Calculated properties

formula, space group, system, theory, remark, result
Y4CS3, "I4/mmm, No. 139", "substitutional selenium impurity at the sulfur site (site 1 of 2), 1 in 12", r2SCAN, -, cell parameter a 5.460 angstrom; lattice constant c 10.92 angstrom; avg. dopant–NN distance (6 neighbors) 2.869 angstrom; volumetric strain based on volume per atom 0.841 %
Ca3Pd2Ga3Ge, "P31m, No. 157", "neutral germanium-on-gallium antisite, 27-atom cell", rev-vdW-DF2, -, DOS within ~0.4 eV of EF 0.394 states/eV per atom
Sc4Bi2O, I4/mmm, -, PBEsol, -, heat of formation -1.32 eV atom⁻¹
HfMoO4, "I41/amd, No. 141", "substitutional bismuth impurity at the molybdenum site, 1 in 4", HSE06, -, theoretical maximum bandgap in the neighbourhood of the Fermi energy 1.899 eV; theoretical energy separation between the highest filled and lowest empty states 0.000 eV; total spin moment ms of the cell 5 Bohr magnetons; max. atomic spin moment ms 1.330 Bohr magnetons
Sc4C2F3, "P-3m1, No. 164", "two-dimensional crystal, 2 layers", rVV10, -, cleavage energy 0.33 J/m^2
monoclinic ZnWO4, -, "substitutional iron impurity at the zinc site, 1 in 4", MS0, -, total spin moment ms of the cell 4 Bohr magnetons; max. atomic spin moment ms 3.645 Bohr magnetons
Ti2Sn, P63/mmc, "Lu substituting for Ti (11-fold site), 1 in 24", r2SCAN, -, substitution energy E_sub 0.50 eV
Ti4InSnC2, P-6m2, "(11-20) surface, 6.2 Å film", PBEsol, -, vacuum work function 3.61 eV
NaCaCoH6, "F-43m, No. 216", -, r2SCAN, -, electron effective mass m* 0.71 m_e
Sc3IrO6, "R-3, No. 148", "neutral vacancy on the scandium sublattice, 40-atom cell, from the pure elements", HSE06, doubtful: it includes the strain energy of another functional's geometry, E_f 9.58 eV
B2 CoSi, -, "substitutional niobium impurity at the cobalt site, 25% Nb", LDA, doubtful, total spin moment ms of the cell 0.000 Bohr magnetons; max. atomic spin moment ms 0.000 Bohr magnetons
ZrBr2Cl, "Amm2, No. 38", "neutral vacancy on the bromine sublattice (site 2 of 3), 32-atom cell", r2SCAN+D3(BJ), -, mean outward relaxation of the nearest neighbours around the defect 0.257 angstrom; largest displacement magnitude among host-lattice atoms 0.259 angstrom